{"formula": "Cr-Au-Al compound CrAuAl2", "sg": "Pm, no. 6", "xc": "r2SCAN", "crystallographic density D_x [g/cm3]": 8.14, "energy relative to competing phases [meV/atom]": 127, "cohesive energy (E_coh) [eV/atom]": 3.76, "DOS at the Fermi level [per eV per atom]": 0.31}
{"formula": "YAu3S3", "sg": "Im-3", "xc": "r2SCAN+rVV10", "crystallographic density D_x [g/cm3]": 7.93, "energy relative to competing phases [meV/atom]": 85, "cohesive energy (E_coh) [eV/atom]": 4.39}
{"formula": "Ti6V9Al", "sg": "Pm-3m", "xc": "r2SCAN", "site magnetic moment (max.) [Bohr magnetons]": 2.06, "μ_0M_s [T]": 0.00, "absolute DOS spin polarization at E_F [%]": 0.00}
{"formula": "MgCu3Si4O12", "sg": "Pmc2_1, no. 26", "xc": "r2SCAN+U", "net magnetization [μ_B/atom]": 0.0}